Simulation summary

We ran DFT-PBEsol on TaIrCoAl (space group R3m) and found that its elastic constant C44 is 60.49 GPa, its largest spin moment on one atom is 1.285 μB, its Poisson's ratio (Hill average) is 0.369, its longitudinal speed of sound in a polycrystal is 4.926 km/s, its transverse speed of sound in a polycrystal is 2.244 km/s and its elastic Debye temperature is 312.1 K.
We ran DFT-PBEsol on BiInS2 (space group R-3m, no. 166) and found that its elastic constant C44 is 37.62 GPa, its highest zone-centre vibration of the computed cell is 205.2 cm⁻¹, its Poisson's ratio (Hill average) is 0.270, its longitudinal speed of sound in a polycrystal is 3.328 km/s, its transverse speed of sound in a polycrystal is 1.869 km/s and its elastic Debye temperature is 212.2 K.
We ran PET-OMat-S (machine-learned potential) on ZnGeN2 (space group R-3m) and found that its elastic constant C44 is 24.65 GPa, its Poisson's ratio (Hill average) is 0.339, its longitudinal speed of sound in a polycrystal is 6.396 km/s, its transverse speed of sound in a polycrystal is 3.161 km/s and its elastic Debye temperature is 492.8 K.
We ran PET-OMat-S (machine-learned potential) on PdCoMn4Ta6 (space group I4/mmm, no. 139) and found that its elastic constant C44 is 67.31 GPa, its Poisson's ratio (Hill average) is 0.359, its longitudinal speed of sound in a polycrystal is 4.732 km/s, its transverse speed of sound in a polycrystal is 2.221 km/s and its elastic Debye temperature is 303.1 K.